Simulation summary

Q: What does RPBE//r2SCAN+rVV10 give for the reaction Sn(CF3COO)3* + F* → Sn vacancy + SnF(CF3COO)3(g) at a top Sn atom (originally bonded to 6 F) on SnF₄ (001) surface (simulation cell with a 1.65 nm² cross-section parallel to the surface) (remark: not checked against measurements; a state may be metastable)?
A: The energy cost of releasing the etch product from the surface into the gas phase is 0.39 eV.